[WC] FeTi₂S₄ (space group No. 227), external pressure of 6 GPa: maximum local spin moment = 2.159 μB